{"formula": "GaIn₄Mg₅", "sg": "P4/mmm, tetragonal", "case": "V_Mg⁰ center (site 3 of 3), 40-atom cell", "xc": "SOGGA", "density of states N(E) averaged over approximately EF ± 0.4 eV [states/eV per atom]": 0.392}
{"formula": "CaMnRhP2", "sg": "I-4m2", "xc": "PET-OMat-S (machine-learned potential)", "bulk elastic modulus [GPa]": 85}
{"formula": "Au₂AgPd₅", "sg": "Cmmm, orthorhombic", "xc": "PET-MAD-S 1.6 (machine-learned potential)", "formation energy from the elements [eV atom⁻¹]": -0.06}
{"formula": "CuLiHPS₄", "sg": "P1, triclinic", "xc": "SG4", "shear modulus (VRH average) [GPa]": 15.30, "Young's modulus (Voigt–Reuss–Hill average) [GPa]": 39.24, "highest Γ-point phonon frequency of the simulation cell [cm⁻¹]": 1813, "VRH Poisson's ratio": 0.282, "polycrystalline longitudinal elastic wave velocity vl [km/s]": 4.262, "polycrystalline transverse sound velocity [km/s]": 2.348}